First-principles data

CCSD(T)//PBE0-D3(BJ) run on gas-phase reaction AsH2(vinyl) → AsH + C2H4 (remark: not checked against measurements) finished: ΔH_rxn at 298 K = 124.4 kJ mol⁻¹
PBE0-D3(BJ)//ωB97X-D3(BJ) run on gas-phase reaction Si(CH3)3(NHSi(CH3)3) + Si(CH3)(OSiH3)3 → Si(CH3)4 + Si(CH3)3(NHSi(OSiH3)3), second reactant: a molecular model of a methyl; surface modeled: a low-k organosilicate (remark: not checked against measurements) finished: Δ_rH(298 K) = -12.1 kJ mol⁻¹
CCSD(T)//PBE0-D3(BJ) run on gas-phase reaction Zn(N(CH3)2)(C2H5) → ZnH(C2H5) + CH3NCH2 (remark: not checked against measurements) finished: Δ_rH(298 K) = 109.0 kJ mol⁻¹
r2SCAN+rVV10//PBE0-D3(BJ) run on gas-phase reaction MoH2Cp2 → MoCp2 + H2 (remark: not checked against measurements) finished: Δ_rH(298 K) = 115.9 kJ mol⁻¹